Q: What does DFT (r2SCAN) give for Zn5Se4S (R3m)?
A: The theoretical density is 5.07 g/cm3, the formation energy with respect to competing phases is 8 meV atom⁻¹ and the E_coh per atom is 2.91 eV atom⁻¹.

Task: estimate the DFT (r2SCAN) result for monoclinic hafnium fluoride.
Answer: theoretical density 7.02 g/cm3, formation energy with respect to competing phases 6 meV atom⁻¹ and E_coh per atom 6.05 eV atom⁻¹
Measurements on it find a density of 7.13 g/cm³ (monoclinic) and a cohesive energy of 5.97 eV per atom (heats of formation).

Q: What does DFT (r2SCAN) give for cubic hafnium vanadate (Pa-3, No. 205)?
A: The theoretical density is 3.73 g/cm3, the formation energy with respect to competing phases is -41 meV atom⁻¹ and the E_coh per atom is 6.48 eV atom⁻¹.

Task: estimate the DFT (r2SCAN) result for CuPt-type InGaP2.
Answer: theoretical density 4.45 g/cm3, formation energy with respect to competing phases 42 meV atom⁻¹ and E_coh per atom 3.41 eV atom⁻¹

Q: What does DFT (r2SCAN) give for Ho2SbO2 (I4/mmm)?
A: The theoretical density is 8.38 g/cm3, the formation energy with respect to competing phases is -36 meV atom⁻¹ and the density of states at the Fermi level is 0.12 per eV per atom.

Q: What does r2SCAN+rVV10 give for Zn2SnO4 (P4122)?
A: The theoretical density is 6.48 g/cm3, the formation energy with respect to competing phases is 3 meV atom⁻¹ and the E_coh per atom is 4.39 eV atom⁻¹.
Experimentally, Zn2SnO4 (spinel, Fd-3m) has a density of 6.393 g/cm³ (X-ray density).

Q: What does DFT (r2SCAN) give for La4ZrON4 (R-3m, No. 166) (no spin)?
A: The theoretical density is 7.18 g/cm3, the E_coh per atom is 6.26 eV atom⁻¹ and the density of states at the Fermi level is 0.269 per eV per atom.

Q: What does r2SCAN+rVV10 give for Bi4InSe7 (R-3m, No. 166)?
A: The theoretical density is 7.14 g/cm3, the formation energy with respect to competing phases is 6 meV atom⁻¹ and the E_coh per atom is 3.12 eV atom⁻¹.

Task: estimate the DFT (r2SCAN) result for PuPt3 (Pm-3m).
Answer: theoretical density 19.43 g/cm3, formation energy with respect to competing phases -14 meV atom⁻¹ and E_coh per atom 5.94 eV atom⁻¹

Q: What does DFT (r2SCAN) give for NdScSi (I4/mmm, No. 139)?
A: The theoretical density is 4.91 g/cm3, the formation energy with respect to competing phases is -31 meV atom⁻¹ and the density of states at the Fermi level is 0.51 per eV per atom.

Task: estimate the r2SCAN+rVV10 result for AgSbS16F6 (C2/c).
Answer: theoretical density 2.80 g/cm3, formation energy with respect to competing phases -16 meV atom⁻¹ and E_coh per atom 3.29 eV atom⁻¹

Q: What does r2SCAN+rVV10 give for chalcopyrite lithium indium ditelluride?
A: The theoretical density is 4.77 g/cm3, the formation energy with respect to competing phases is -33 meV atom⁻¹ and the E_coh per atom is 3.05 eV atom⁻¹.
When it is measured, the density is 4.87 g/cm³ (tetragonal).